Calculated properties

PBEsol on HSE06 geometries predicts that a Sb$_{\mathrm{Al}}$ center in corundum (Al$_2$O$_3$) (charge -1, spin 1/2, about C3 symmetry, nucleus: Al with 6 O at 1.80 to 1.99 Å, 3.94 Å from the atom with the most spin, mean of 3 alike) has a ²⁷Al C$_Q$ of -5.09 MHz and a local spin population from Voronoi analysis of 0.002 electrons.